YNiGe (#62)
functional: r2SCAN meta-GGA
phonon energy at which the cumulative resistivity at 77 K reaches 50% of its total: 14 meV

V2H (#141)
functional: r2SCAN meta-GGA
phonon energy at which the cumulative resistivity at 77 K reaches 50% of its total: 21 meV

Sc6As5S (#12)
functional: r2SCAN meta-GGA
phonon energy at which the cumulative resistivity at 77 K reaches 50% of its total: 23 meV

LaMg7Zn5 (#44)
functional: r2SCAN meta-GGA
phonon energy at which the cumulative resistivity at 77 K reaches 50% of its total: 11 meV

Mg2Rh (#139)
functional: r2SCAN meta-GGA
phonon energy at which the cumulative resistivity at 77 K reaches 50% of its total: 12 meV

HfSb (#198)
functional: PBEsol with spin–orbit coupling
phonon energy at which the cumulative resistivity at 77 K reaches 50% of its total: 13 meV

ZrSn2 (#70)
functional: r2SCAN meta-GGA
phonon energy at which the cumulative resistivity at 77 K reaches 50% of its total: 13 meV

Sc2Rh4InGa (#123)
functional: r2SCAN meta-GGA
phonon energy at which the cumulative resistivity at 77 K reaches 50% of its total: 16 meV

La2IrIn8 (#123)
functional: PBEsol with spin–orbit coupling
phonon energy at which the cumulative resistivity at 77 K reaches 50% of its total: 9.8 meV

BaPtGe3 (#107)
functional: PBEsol with spin–orbit coupling
phonon energy at which the cumulative resistivity at 77 K reaches 50% of its total: 12 meV

HoAuAl (#62)
functional: r2SCAN meta-GGA
phonon energy at which the cumulative resistivity at 77 K reaches 50% of its total: 9.7 meV

NdSb2 (#64)
functional: r2SCAN meta-GGA
phonon energy at which the cumulative resistivity at 77 K reaches 50% of its total: 10 meV